Task: estimate the HISS result for the (1 0 0) Mo6TaTi2 surface (C2/m, no. 12) (7.7 Å thick).
Answer: vacuum work function 3.91 eV

Task: estimate the r2SCAN meta-GGA result for ZnPt2Sc (I-4m2, no. 119).
Answer: electronic DOS in a window of about ±0.4 eV centered on the Fermi energy 0.322 states/eV per atom

Task: estimate the DFT-LDA result for Al2Pt3Sr (P6/mmm, no. 191).
Answer: electronic DOS in a window of about ±0.4 eV centered on the Fermi energy 0.311 states/eV per atom

Task: estimate the DFT-LDA result for As4TeS5 (Cm) (remark: doubtful: it includes the strain energy of another functional's geometry).
Answer: formation energy referenced to the C2/m phases of As2Te3 and As2S3 1.700 meV/atom

Task: estimate the DFT (PBEsol) result for the (0 1 0) ZnMgS2 surface (Pnma, no. 62) (7.3 Å thick) (remark: doubtful: the cells may differ in a second way, such as a distortion that only some of them made, so their differences needn't come from the stated change).
Answer: valence band maximum below the vacuum level 6.17 eV

Q: What does r2SCAN+rVV10 give for Pd substituting for Cd in zinc-blende CdTe (F-43m) (1 in 16) (remark: doubtful)?
A: The energy of substitution is 1.81 eV.

Q: What does OFR2 give for W3B (Cmcm)?
A: The electronic DOS in a window of about ±0.2 eV centered on the Fermi energy is 0.522 states/eV per atom.

Q: What does DFT-LDA give for an atomically thin sheet of Sc2Sb2Se3Te3 (Cm, no. 8) (1 layer thick)?
A: The calculated Eg (direct) is 0.810 eV.

Task: estimate the HISS+SOC result for the (0 1 0) AuK5Cl4 surface (C2/m, no. 12) (8.9 Å thick).
Answer: calculated Eg (direct) 3.881 eV

Task: estimate the PBEsol+D3 result for Ge substituting for Ga (site 1 of 2) in GaAl3As4 (Cm) (1 in 4) (remark: doubtful: the moment doesn't fit the electron count, so bands are partly filled on this k-mesh).
Answer: calculated width of the largest electronic gap close to EF 0.508 eV and calculated HOMO-LUMO gap 0.000 eV
Experiment gives undoped Ga0.25Al0.75As (alloy, F-43m) a band gap of 2.0 eV (300 K, indirect, Schottky barrier photoresponse).

Q: What does DFT-LDA give for Zn2Ni3Ti (P-3m1, no. 164)?
A: The electronic DOS in a window of about ±0.4 eV centered on the Fermi energy is 0.697 states/eV per atom.

Q: What does r2SCAN meta-GGA give for CdZnMg2SSe3 (Cm, no. 8)?
A: The mean nearest-neighbour (NN) distance of sulfur for a coordination number of 4 is 2.467 Å.

Task: estimate the DFT (PBEsol) result for the (100) surface of EuHBr (P4/nmm) (6.1 Å film).
Answer: conduction band minimum below the vacuum level 2.04 eV

Task: estimate the DFT-LDA result for the (110) surface of Ir2CoPt (P4mm) (7.6 Å film) (remark: doubtful: it includes the strain energy of another functional's geometry).
Answer: specific surface energy 3.15 J/m^2

Q: What does DFT (PBEsol) give for InRuMg2 (P63/mmc, no. 194)?
A: The electronic DOS in a window of about ±0.2 eV centered on the Fermi energy is 0.535 states/eV per atom, the shear modulus (VRH average) is 31.12 GPa, the Young's modulus (Voigt–Reuss–Hill average) is 83.30 GPa, the C11 is 150.3 GPa, the C12 is 104.6 GPa and the C13 is 34.34 GPa.

Q: What does EV93 give for ZnSc3Mg (Cmcm, no. 63)?
A: The electronic DOS in a window of about ±0.2 eV centered on the Fermi energy is 1.039 states/eV per atom.

Task: estimate the DFT (PBEsol) result for a Ge atom occupying an Al lattice site (Ge_Al) in AlAuNb (P-6m2, no. 187) (1 out of 12).
Answer: electronic DOS in a window of about ±0.4 eV centered on the Fermi energy 0.638 states/eV per atom

Task: estimate the DFT (PBEsol) result for Sn substituting for In in LaScIn (P4/nmm) (1 in 8).
Answer: energy of substitution -0.90 eV

Q: What does DFT (PBEsol) give for the (10-10) Rh3ZrGe2 surface (P63/mmc, no. 194) (7.3 Å thick)?
A: The vacuum work function is 4.73 eV.

Q: What does MS1 give for CaSrPI (R3m, no. 160)?
A: The calculated width of the largest electronic gap close to EF is 2.093 eV and the calculated HOMO-LUMO gap is 2.093 eV.

Q: What does HSE06 hybrid DFT give for ZnPd14As (Amm2, no. 38)?
A: The electronic DOS in a window of about ±0.4 eV centered on the Fermi energy is 0.692 states/eV per atom.

Q: What does rMS-RPBEl give for the (10-11) AlZn2Ca4 surface (R-3m, no. 166) (8.7 Å thick)?
A: The calculated bandgap energy is 0.00 eV.

Q: What does PBEsol+U give for Zn3Se2Te (I-4m2)?
A: The directional harmonic mean hole mass ⟨1/mh*⟩⁻¹ is 0.237 m₀.

Q: What does r2SCAN meta-GGA give for an Al atom occupying a Ge lattice site (Al_Ge) (site 5 of 5) in Ge13Si (R3, no. 146) (1 out of 52) (remark: doubtful)?
A: The energy of substitution is 0.28 eV.